Simulation summary

body-centered cubic W(110) on a CoSi$_{2}$(110) substrate, lattice match 2; r2SCAN+rVV10; work of separation 4.89 J m⁻²; shortest nearest-neighbor distance across the interface 2.51 angstrom; contact potential difference 0.136 eV
junction between PbTiO$_{3}$ and CaSn$_{0.75}$Hf$_{0.25}$O$_{3}$ on LSAT(001); a dielectric-dependent hybrid + spin-orbit coupling; valence band discontinuity ΔE$_{v}$ (positive if higher in PbTiO$_{3}$) 1.94 eV; calculated band gap E$_{g}$ of PbTiO$_{3}$ 2.30 eV; calculated band gap E$_{g}$ of CaSn0.75Hf0.25O3 6.00 eV
CaGaGeN3 (Cc); r²SCAN; elastic shear modulus 75 GPa; elastic modulus 195 GPa
LaOBr(001)/hexagonal MoTe$_{2}$(0001) heterostructure; r2SCAN+rVV10 with HSE06 band edges; valence band discontinuity ΔE$_{v}$ (positive if higher in LaOBr) -2.72 eV; conduction band discontinuity ΔE$_{c}$ (positive if higher in LaOBr) 1.10 eV